[r2SCAN] NbMnSn₄ (P6₂22, No. 180): plasma frequency = 3.07 eV, rms Fermi velocity = 4.01 ×10⁵ m/s, resistivity times mean free path = 23.4 ×10⁻¹⁶ Ω m², lowest plasma frequency = 2.11 eV, highest plasma frequency = 3.45 eV, resistivity times mean free path along best axis = 18.9 ×10⁻¹⁶ Ω m²
[HSE06] Ba4AsCl5 (Immm): computed least direct gap = 2.24 eV, computed band gap with spin-orbit coupling = 2.23 eV
[r²SCAN+rVV10] C5H7N3OS2 (P-1): mean electron mass = 3.40 electron masses
[r2SCAN] Ba₂Ir₃PtSb₄ (P4̄m2, No. 115): states at Fermi level with spin-orbit coupling = 0.53 per eV per atom
[r2SCAN] LaMgGeF (P4/nmm): field gradient Vzz (F) = -0.031 ×10²¹ V/m², field gradient's asymmetry (F) = 0.00
[r²SCAN+rVV10] C₁₃H₁₂BrCl₂NO₅ (P1̄, No. 2): electrons per atom (filled shells, N 2p) = 3.0, band centre from the valence band top (filled shells, N 2p) = -6.27 eV, electrons per atom (filled shells, Br 4p) = 5.0, band centre from the valence band top (filled shells, Br 4p) = -2.80 eV, electrons per atom (filled shells, Cl 3p) = 5.0, band centre from the valence band top (filled shells, Cl 3p) = -3.72 eV
[r2SCAN] HfPt₆Cu₅ (Cmmm, No. 65): unscreened plasma energy of free electrons = 5.41 eV, least unscreened plasma energy over polarisations = 4.98 eV, plasmonic quality −ε1/ε2 at 633 nm = 0.21, sunlight absorbed by an opaque piece = 37 %, daylight through a 10 nm film = 24 %, width of hyperbolic range = 0.00 eV
[r2SCAN] LiRaYS₃ (Cmcm, No. 63): energy of formation = -2.22 eV per atom
[r2SCAN] Rb₃AmO₄ (P2/c, No. 13): net moment = 0.50 μB per atom
[r²SCAN+rVV10] Rb₃Bi₂PuS₆ (C2/m, No. 12): nearest neighbours (Pu–S) = 2.82 Å, nearest neighbours (Bi–S) = 2.85 Å, nearest neighbours (Rb–S) = 3.30 Å
[r2SCAN] Tm₄Ni₁₃C₄ (Cmmm, No. 65): colour CIELAB (L*) = 77, colour CIELAB (a*) = 1, colour CIELAB (b*) = 4, colour CIELAB (C*) = 4
[r2SCAN] BaAu2AlGe (P4/nmm): energy of formation = -0.61 eV per atom